First-principles data

* PdSi [Pnma]: PBEsol + defect scattering theory (remark: not checked against measurements; this defect holds the excess only above a site fraction of about 6e-03 at 400 °C) ρ_0 per at.% excess Pd (dilute limit, Pd_Si antisites) 14.4 μΩ cm, ρ_0 per at.% excess Si (dilute limit, Si_Pd antisites) 32.4 μΩ cm